Simulation summary

silver orthothiophosphate (P63mc) by r²SCAN+D4 => magnetic moment 0.0 Bohr magnetons per atom
Ce-Rh-Pd compound CeRhPd2 (P4/mmm) by r2SCAN => magnetic moment 0.0 Bohr magnetons per atom